Calculated properties

Calculations on the (11-20) facet of BaAgP [P63/mmc, no. 194] (t_film = 6.6 Å) with HSE yield a computed E_g of 0.65 eV.
Calculations on a neutral tungsten antisite on the selenium site (WSe) (site 6 of 6) in a sheet of PdZrWSe6 (supercell size: 27 atoms) with GGA-PBEsol yield a DOS within ~0.4 eV of E_F of 0.328 states/eV per atom.
With GGA-PBEsol, we obtain for a neutral calcium vacancy (VCa) in Na3Ca2BiO6 [Fddd, no. 70] (supercell size: 24 atoms) a cell spin magnetic moment of 2 μ_B and a largest atomic spin magnetic moment of 0.256 μ_B.
With MACE-MPA-0 (machine-learned potential), we obtain for Be2Sn2PAs3 [C2, no. 5] an arithmetic mean of the Voigt and Reuss shear moduli of 37.81 GPa, an E_Hill of 95.41 GPa, a ν_VRH of 0.262, an aggregate compressional wave velocity V_P of 4.922 km s⁻¹, an isotropic aggregate V_S of 2.796 km s⁻¹ and a Debye temperature (elastic) of 330.6 K.
With GGA-PBEsol, we obtain for Sb substituting for Te (next to 3 Cd and 1 Mg) in MgCd3S3Te [Cm] (1 in 4) an energy of substitution of 1.54 eV.
With SCAN+rVV10, we obtain for the (100) facet of LaCoAl [P21/c, no. 14] (t_film = 9.4 Å) (remark: doubtful: it includes the strain energy of another functional's geometry) a surface energy per unit area of 1.11 J/m2.
With MACE-MPA-0 (machine-learned potential), we obtain for CoPtNi2 [I-4m2, no. 119] (remark: without LO-TO splitting) a top zone-centre optical mode of 234 cm^-1.
Calculations on SrGaBi [Pnma, no. 62] with HSE yield a DOS within ~0.4 eV of E_F of 0.137 states/eV per atom.
With HSE, we obtain for a neutral lanthanum vacancy (VLa) in La2Au2Al [P4/mbm, no. 127] (supercell size: 30 atoms) a DOS within ~0.4 eV of E_F of 0.603 states/eV per atom.
Calculations on an atomically thin sheet of SbSeCl [P63mc, no. 186] (2L) with LDA yield a cleavage energy of 0.21 J/m2.
With SevenNet-l3i5 (machine-learned potential), we obtain for the (10-10) facet of U4ReOsAl6 [P-3m1, no. 164] (t_film = 13.6 Å) a surface energy per unit area of 1.16 J/m2.
With r²SCAN, we obtain for substitutional aluminum on the gallium site (AlGa) (site 2 of 3) in In3Ga3PAs5 [Cm, no. 8] (1 out of 9) a unit cell dimension a of 15.37 Å, a b-axis length of 4.115 Å, a c of 9.887 Å, a mean distance between the dopant and its 4 nearest neighbours of 2.469 Å and a ΔV_atom/V_atom of -0.047 %.
Calculations on Ge2SnSiC6 [Cm, no. 8] with r²SCAN (remark: doubtful: the cell and its end members may not have kept one structure) yield a mixing energy relative to GeSiC3 and GeSnC3 in the Imm2 structure of 21.95 meV atom⁻¹.
Calculations on WPd5Pt3 [Imm2] with mBEEF (remark: doubtful: it includes the strain energy of another functional's geometry) yield a formation enthalpy of -0.18 eV per atom.
Calculations on Ga4BAs4Sb [R3m, no. 160] with GGA-PBEsol yield a bulk modulus K of 70 GPa.
With HISS, we obtain for Mg2Zn6S2Te5I [Cm, no. 8] (well-separated dopants) (remark: doubtful) a computed widest gap in the density of states around E_F of 1.930 eV.
With GGA-PBEsol, we obtain for substitutional barium on the strontium site (BaSr) (site 2 of 2) in Sr3Ti2RuO9 [P-3m1, no. 164] (1 out of 6) an energy of substitution of 0.17 eV.
With HSE, we obtain for the (010) facet of La7Bi3N2 [Cmmm, no. 65] (t_film = 12.7 Å) (remark: doubtful: it includes the strain energy of another functional's geometry) a surface energy per unit area of 0.22 J/m2.
Calculations on Fe3CoB4 [Cm, no. 8] with GGA-PBEsol yield a density of 7.321 g/cm³, an average nearest-neighbor distance of 1.967 Å, a b-axis length of 6.100 Å, a c of 3.892 Å, a lattice angle β of the conventional cell of 110.7 degrees and a mean separation ⟨d⟩ between iron and its 7 closest neighbors of 2.097 Å.
Calculations on substitutional carbon on the sulfur site (CS) in orthorhombic silicon disulfide [Ibam, no. 72] (1 out of 24) with HSE06+D3(BJ) yield a computed widest gap in the density of states around E_F of 2.469 eV, a computed highest occupied to lowest unoccupied eigenvalue gap of 2.469 eV, a cell spin magnetic moment of 2 μ_B and a largest atomic spin magnetic moment of 0.991 μ_B.
With GGA-PBEsol, we obtain for substitutional gold on the nickel site (AuNi) in Y5NiPb3 [P63/mcm, no. 193] (1 out of 4) an energy of substitution of -0.79 eV.
Calculations on a film with its surfaces parallel to the (001) planes of CoCr2Te4 (thickness t ≈ 12 Å (ordered-cell indices)) with HSE yield a magnetization M of 1.03 μ_B/atom.
Calculations on the (010) facet of U2SbAsSe2 [P21/m, no. 11] (t_film = 4.0 Å) with MACE-MPA-0 (machine-learned potential) yield a surface energy per unit area of 0.58 J/m2.
With GGA-PBEsol, we obtain for SrAu4CuGa2 [R-3m, no. 166] a mean atomic volume of 19.1 Å³/atom.